DFT results

HSE06 on r2SCAN+rVV10 geometries run on free-standing (001) slab of tetragonal (P42/nmc) ZrO2 with 6 cation layers, ε_∥ = +3% (biaxial), both faces clean, symmetry constraints on, (hkl) in the 3.6 × 3.6 × 5.2 Å setting (remark: not checked against measurements; keeps its phase only while its symmetry is held; the k-mesh can miss a band edge) finished: mean ionization potential (IP) of the top and bottom surfaces = 7.93 eV, electron affinity referenced to the mean vacuum level of the two surfaces = 3.25 eV, calculated E_gap (counting any surface states) = 4.7 eV
r2SCAN+rVV10 run on freestanding Hf0.5Zr0.5O2 membrane with (001) faces and 8 cation layers, derived from the monoclinic P21/c polymorph, alternating Hf and Zr planes, 2 H2O adsorbed per 27 Å² cell on each surface (remark: not checked against measurements; sensitive to the arrangement of H; the k-mesh can miss a band edge) finished: E_vac − E_VBM at the surface with the higher E_vac = 6.50 eV, depth of the valence band maximum below the lower of the two surface vacuum levels = 6.20 eV, E_EA on the high-vacuum-level side of the film = 2.21 eV, depth of the conduction band minimum below the lower of the two surface vacuum levels = 1.90 eV, calculated E_gap (counting any surface states) = 4.3 eV